DFT results

1. bare ruthenium(0001), reaction Co(iPr-amd)2 → Co(iPr-amd)* + iPr-amd* (Co(iPr-amd)2 = bis(N,N'-diisopropylacetamidinato)cobalt), 1.57 nm² cell: RPBE//r2SCAN+rVV10 (remark: r2SCAN+rVV10 missed its lab check on barriers; a higher saddle may lie on the way; crowded by its periodic images) transition-state energy (relative to the separated reactants) 1.01 eV
2. bare TiN(100) surface, reaction [C9H15N2]* + Ru(tmm)(CO)3 → [C9H15N2]Ru(tmm)(CO)2* + CO (Ru(tmm)(CO)3 = tricarbonyl(trimethylenemethane)ruthenium) at a full inhibitor layer of 1,3-diisopropylimidazol-2-ylidene (bound by IiPr → C9H15N2* + ½ H2; 1.7 per nm²), 1.78 nm² cell: r2SCAN+rVV10 (remark: not checked against measurements; from a constrained structure, not a true saddle; its electronic state is in doubt) transition-state energy (relative to the separated reactants) 3.89 eV, activation barrier (from the adsorbed state) 4.75 eV
3. amorphous HfO2 with 6.7 OH per nm², tetrakis(dimethylamido)hafnium adsorbed on a full inhibitor layer of dichlorodimethylsilane (bound by SiMe2Cl2 + H* → SiC2H6Cl* + HCl; 3.3 per nm²), less one molecule per cell,, 1.19 nm² cell: HSE06-D3(BJ)//r2SCAN+rVV10 (remark: not checked against measurements; one patch of a glass that a learned potential made) molecular adsorption energy (negative if bound) -0.87 eV
4. bare tungsten(110), HfCl4 adsorbed on a full inhibitor layer of imidazole (bound by imidazole → C3H3N2* + ½ H2; 6.1 per nm²), 1.48 nm² cell: rev-vdW-DF2//r2SCAN+rVV10 (remark: not checked against measurements) molecular adsorption energy (negative if bound) -0.91 eV
5. a-SiO2 with a surface OH coverage of 4.1 per nm², reaction [C7H5O2]* + HfCl4 → Cl* + [C7H5O2]HfCl3 at a full inhibitor layer of benzoic acid (bound by PhCOOH + OH* → C7H5O2* + H2O; 3.4 per nm²), 1.45 nm² cell: r2SCAN+rVV10 (remark: not checked against measurements; one patch of a glass that a learned potential made; the slab has a lower form) reaction energy (from the separated reactants to the adsorbed products) -0.42 eV, reaction energy (from the separated reactants to the separated products) 0.30 eV
6. bare molybdenum(110), reaction MoCl5 → MoCl4* + Cl* at a full inhibitor layer of FC6H4NH2 (bound by FC6H4NH2 → C6H5NF* + ½ H2; 2.6 per nm²), less one molecule per cell,, 1.54 nm² cell, gas at 10 Pa: transition-state theory on rev-vdW-DF2//r2SCAN+rVV10 (remark: not checked against measurements; its electronic state is in doubt; the product can fall back, so it assumes a further step that takes 1 s; with estimated vibrations) log10 of the net rate per site in s⁻¹, ignoring competing reactions (250 °C) -0.8, log10 of the net rate per site in s⁻¹, ignoring competing reactions (400 °C) -0.6, log10 of the net rate per site in s⁻¹, ignoring competing reactions (550 °C) -0.5
7. bare copper(111), reaction [C3H2N2]H* + Ru(EtCp)2 → [C3H2N2]Ru(EtCp)* + EtCpH (Ru(EtCp)2 = bis(ethylcyclopentadienyl)ruthenium) at a full inhibitor layer of imidazole (bound by imidazole → C3H3N2* + ½ H2; 6.1 per nm²), less one molecule per cell,, 1.48 nm² cell: r2SCAN+rVV10 (remark: not checked against measurements; a spectator ligand has slipped on or left its metal) reaction energy (from the separated reactants to the adsorbed products) 2.76 eV
8. disordered RuO2 on Ru(0001) with an OH density of 3.8 nm⁻² (ruthenium native-oxide model), reaction Zr(NMe2)4 → C8H23N4Zr* + H* (by C-H scission; Zr(NMe2)4 = tetrakis(dimethylamido)zirconium), 1.57 nm² cell, gas at 10 Pa: transition-state theory on optB88-vdW//r2SCAN+rVV10 (remark: r2SCAN+rVV10 missed its lab check on sticking probabilities; includes a change of the surface's moments; includes a rearrangement of the surface; its electronic state is in doubt; one patch of a glass that a learned potential made; the product can fall back, so it assumes a further step that takes 1 s; with estimated vibrations) log10 of the net rate per site in s⁻¹, ignoring competing reactions (150 °C) -4.2, log10 of the net rate per site in s⁻¹, ignoring competing reactions (250 °C) -1.0, log10 of the net rate per site in s⁻¹, ignoring competing reactions (350 °C) 0.4, log10 of the net rate per site in s⁻¹, ignoring competing reactions (450 °C) 0.4